## SnHfSr2O6 [I4/m, No. 87], Ga-for-Sn substitution, 1 in 4
PBEsol results
remark: doubtful
total spin moment m_s of the cell: 0.000 μ_B
largest local spin magnetic moment μ_spin: 0.000 μ_B

## rutile (TiO2), neutral missing Ti atom, 24-atom cell
LDA results
total spin moment m_s of the cell: 3.951 μ_B
largest local spin magnetic moment μ_spin: 0.591 μ_B

## NbAlO4 [Pbcn, No. 60], Zn-for-Al substitution, 1 in 8
r2SCAN results
total spin moment m_s of the cell: 1 μ_B
largest local spin magnetic moment μ_spin: 0.095 μ_B

## AlGa4InP6 [P1, No. 1], neutral missing Ga atom (site 3 of 4), 24-atom cell
PBE results
remark: doubtful
total spin moment m_s of the cell: 0.185 μ_B
largest local spin magnetic moment μ_spin: 0.068 μ_B

## AlTlPAs [R3m, No. 160], Cd-for-Tl substitution (next to 1 As and 3 P), 1 in 8
r2SCAN results
remark: doubtful
total spin moment m_s of the cell: 0.378 μ_B
largest local spin magnetic moment μ_spin: 0.037 μ_B

## O3-CoNaO2 [R-3m, No. 166], neutral Li at an interstitial site, 28-atom cell
PBEsol results
remark: doubtful: the moment doesn't fit the electron count, so bands are partly filled on this k-mesh
total spin moment m_s of the cell: 0.812 μ_B
largest local spin magnetic moment μ_spin: 0.154 μ_B

## ScZnInO4 [R3m], B substituting for Zn, 1 in 4
r2SCAN results
remark: doubtful
total spin moment m_s of the cell: 0.124 μ_B
largest local spin magnetic moment μ_spin: 0.029 μ_B

## wurtzite ZnO [P63mc], N substituting for O, 12.5% N
PBEsol results
remark: doubtful: the moment doesn't fit the electron count, so bands are partly filled on this k-mesh
total spin moment m_s of the cell: 0.609 μ_B
largest local spin magnetic moment μ_spin: 0.212 μ_B

## SnSSe [P3m1, No. 156], As-for-Se substitution (site 2 of 3), 1 in 12
PBE+D3(BJ) results
remark: doubtful: the moment doesn't fit the electron count, so bands are partly filled on this k-mesh
total spin moment m_s of the cell: 0.779 μ_B
largest local spin magnetic moment μ_spin: 0.139 μ_B

## SnGe3Si2N8 [C2, No. 5], neutral missing Ge atom (site 1 of 2), 28-atom cell
PBEsol results
total spin moment m_s of the cell: 4.002 μ_B

## LiNa2N3O6 [Cm, No. 8], neutral missing Na atom, 24-atom cell
PBEsol results
total spin moment m_s of the cell: 1 μ_B
largest local spin magnetic moment μ_spin: 0.205 μ_B

## Sc4YN5 [I4/m, No. 87], neutral missing N atom (next to 4 Sc and 2 Y), 40-atom cell
mBJ results
remark: doubtful
total spin moment m_s of the cell: 0.010 μ_B
largest local spin magnetic moment μ_spin: 0.001 μ_B

## lautite (CuAsS) [Pnma], Co substituting for Cu, 1 in 8
HSE06 results
total spin moment m_s of the cell: 2 μ_B
largest local spin magnetic moment μ_spin: 1.825 μ_B

## wurtzite CdS [P6_3mc, No. 186], Au-for-Cd substitution, 1 in 18
mBJ results
total spin moment m_s of the cell: 1 μ_B
largest local spin magnetic moment μ_spin: 0.317 μ_B

## Al6Ga2SiN7 [Pm, No. 6], far pair
PBE+D3(BJ) results
remark: doubtful: the moment doesn't fit the electron count, so bands are partly filled on this k-mesh
total spin moment m_s of the cell: 0.735 μ_B
largest local spin magnetic moment μ_spin: 0.133 μ_B

## NbTaLi2O6 [R3, No. 146], neutral missing Li atom (site 1 of 2), 40-atom cell
PBEsol results
total spin moment m_s of the cell: 0.998 μ_B
largest local spin magnetic moment μ_spin: 0.057 μ_B

## TiSrLiH6 [F-43m, No. 216], Pt-for-Ti substitution, 1 in 4
r2SCAN results
total spin moment m_s of the cell: 4 μ_B
largest local spin magnetic moment μ_spin: 0.883 μ_B

## SiS2 [P21/c], B substituting for Si, 1 in 12
r2SCAN+D3(BJ) results
total spin moment m_s of the cell: 1 μ_B
largest local spin magnetic moment μ_spin: 0.159 μ_B

## Ge5Si [P3m1, No. 156], As-for-Si substitution (site 2 of 2), 1 in 6
MS2 results
remark: doubtful
total spin moment m_s of the cell: 0.003 μ_B
largest local spin magnetic moment μ_spin: 0.000 μ_B

## MoS2, Fe-for-Mo substitution in a sheet, 25% Fe
LDA results
total spin moment m_s of the cell: 2 μ_B
largest local spin magnetic moment μ_spin: 1.681 μ_B

## Cd6SSe5 [R3], neutral Cd vacancy (site 4 of 4), 24-atom cell
PBEsol results
remark: doubtful: the moment doesn't fit the electron count, so bands are partly filled on this k-mesh
total spin moment m_s of the cell: 1.026 μ_B
largest local spin magnetic moment μ_spin: 0.125 μ_B

## zinc-blende InP [F-43m], neutral P vacancy, 32-atom cell
r2SCAN results
remark: doubtful
total spin moment m_s of the cell: 0.332 μ_B
largest local spin magnetic moment μ_spin: 0.024 μ_B

## Si3GeO8 [C2], B substituting for Si (site 1 of 2), 1 in 12
PBE results
total spin moment m_s of the cell: 1 μ_B
largest local spin magnetic moment μ_spin: 0.307 μ_B

## NbAlMg2O6 [R3, No. 146], Au-for-Mg substitution (site 1 of 2), 25% Au
revPBE results
total spin moment m_s of the cell: 1 μ_B
largest local spin magnetic moment μ_spin: 0.418 μ_B